Calculated properties

| Crystal | Case | Functional | Remark | Stretched Mo-N bond length in the TS geometry (bond breaking) [Å] | Transition-state imaginary-mode wavenumber with immobile slab atoms, sign dropped [cm-1] | net QTAIM charge on the adsorbate in the transition state [e] | Zero-point energy contribution to the forward activation barrier [eV] |
|---|---|---|---|---|---|---|---|
| reaction Mo((CH3)3CN)2(N(CH3)2)(NH3)* → Mo((CH3)3CN)2(N(CH3)2)* + NH3* on Mo/N-terminated β-Mo2N(001) | - | rev-vdW-DF2 | the barrier may be too low, as DFT didn't follow the whole path | 2.60 | 138 | -1.02 | -0.02 |
| the reaction Mo(N(CH3)2)4* → Mo(N(CH3)2)3* + N(CH3)2* on Mo(110) precovered with 9.1 NH per nm² | 1.75 nm² cell | rev-vdW-DF2 | the barrier may be too high, as the path starts above the reactants' lowest state; the layer rearranges into a higher form than its reference, and a lower one may exist | 2.28 | 72 | -0.80 | -0.01 |